First-principles data

* Fm-3m VH2(111) on P63mc ZnS(0001)A: r2SCAN+rVV10 shortest nearest-neighbour distance across the interface 2.21 angstrom, interface dipole (ID) -0.40 eV
* hexagonal NbN(101̄0) deposited on orthorhombic As₂O₅(100): r2SCAN+rVV10 shortest nearest-neighbour distance across the interface 1.96 angstrom, interface dipole (ID) -0.34 eV
* cubic Ta₃Al₂C(110) deposited on monoclinic HfO₂(101̄): r2SCAN+rVV10 shortest nearest-neighbour distance across the interface 1.86 angstrom, interface dipole (ID) 0.53 eV
* cubic LaH₂(110) deposited on hexagonal LaSeF(101̄0): r2SCAN+rVV10 shortest nearest-neighbour distance across the interface 2.35 angstrom, interface dipole (ID) -1.02 eV
* tetragonal AgLaOS(001) deposited on tetragonal Si₃Ge(110) [diamond structure (100)]: r2SCAN+rVV10 shortest nearest-neighbour distance across the interface 2.16 angstrom, interface dipole (ID) -1.53 eV
* tetragonal HfO₂(101) deposited on trigonal BiPO₄(101̄0): r2SCAN+rVV10 shortest nearest-neighbour distance across the interface 2.04 angstrom
* cubic TiW(100) [bcc (100)] deposited on MoSi2-type OsAl₂(001): r2SCAN+rVV10 shortest nearest-neighbour distance across the interface 2.76 angstrom, interface dipole (ID) 0.33 eV
* monoclinic Y₂MoO₆(100) deposited on rhombohedral LaAlO₃(011̄2): r2SCAN+rVV10 shortest nearest-neighbour distance across the interface 2.25 angstrom, interface dipole (ID) 1.66 eV
* hexagonal V₂AlC(0001) deposited on orthorhombic BaGeO₃(001): r2SCAN+rVV10 shortest nearest-neighbour distance across the interface 1.90 angstrom, interface dipole (ID) 2.69 eV
* trigonal Ti₂O(101̄0) deposited on orthorhombic Ta₃N₅(110): r2SCAN+rVV10 shortest nearest-neighbour distance across the interface 1.94 angstrom, interface dipole (ID) -0.70 eV
* orthorhombic Nb₂C(100) deposited on 4H SiC(101̄0): r2SCAN+rVV10 shortest nearest-neighbour distance across the interface 2.02 angstrom, interface dipole (ID) -1.52 eV
* cubic ZrMo₂(110) deposited on rhombohedral RbHoSe₂(101̄4): r2SCAN+rVV10 shortest nearest-neighbour distance across the interface 2.67 angstrom, interface dipole (ID) 1.27 eV